Computed values

Calculations on a Si atom (bonded to 4 O at 1.62 to 1.66 Å; 0.6 Å into the amorphous SiO2 from the interface) in a stack of (001)-oriented monoclinic ZrO2 on amorphous SiO2 with PBEsol ΔSCF on HSE06 geometries (remark: atoms' shifts narrowly missed their lab check; one small model of the interface; the frozen core made Si's shifts 12% too large in test molecules) yield a Si 2p BE shift (reference: mean peak position inside the amorphous SiO2 film) of -0.67 eV, a ΔE_B(Si 2p, initial state) relative to the amorphous SiO2 interior mean of -0.07 eV and a screening contribution to the Si 2p binding energy shift relative to the average in the amorphous SiO2 interior of -0.60 eV.
With HSE06 ΔSCF on r2SCAN geometries, we obtain for the H–Si complex (H(i)–Si(C)) in 4H-silicon carbide [P63mc] (4H polytype, charge +1, on the C site with 4 Si at 1.89 Å, atom: Si with 4 C at 1.88 to 1.91 Å, 2.6 Å from the defect) (remark: such values missed their lab check; the frozen core may make Si's shifts 10 to 20% too large) a Si 2p XPS chemical shift vs. the equivalent site in the defect-free crystal of 0.54 eV and a Si 2p XPS chemical shift vs. the mean of all silicon sites in the defect-free crystal of 0.53 eV.